Computed values

elementary step C₂H₂* + O* → CHC* + OH* on Ru(10-15) by optB88-vdW//rev-vdW-DF2 (remark: not checked against measurements) => ΔE of reaction with adsorbates at infinite separation -0.17 eV
reaction MoO(acac)2(OH)* → MoO(acac)2* + OH* on Mo(321), acac: acetylacetonate by optB88-vdW//rev-vdW-DF2 (remark: this method puts whole depositions too far uphill) => ΔE of reaction with adsorbates at infinite separation -0.82 eV